Calculated properties

- otherwise Cl-terminated Si(001)-(2×1), reaction GeH3C4H9(g) → GeH2C4H9* + H* (dissociative adsorption) at the two atoms of one dimer (bare Si and bare Si), 2.36 nm² simulation cell: r2SCAN+rVV10 zero-point correction to the activation barrier (from the adsorbed state) -0.05 eV, zero-point correction to the transition-state energy (relative to the separated reactants) -0.02 eV, zero-point correction to the adsorption energy before reaction 0.03 eV, zero-point correction to the reaction energy (from the separated reactants to the product) 0.04 eV
- non-crystalline SiO2 with 4.1 surface OH per nm², reaction O-H* + SiH3(NEt2) → O-SiH3* + HNEt2 (first ligand exchange), 1.45 nm² simulation cell: r2SCAN+rVV10 (remark: one patch of a glass that a learned potential made) zero-point correction to the activation barrier (from an intermediate) 0.08 eV, zero-point correction to the transition-state energy (relative to the separated reactants) 0.10 eV, zero-point correction to the adsorption energy before reaction -0.02 eV, zero-point correction to the reaction energy (from the separated reactants to the separated products) 0.01 eV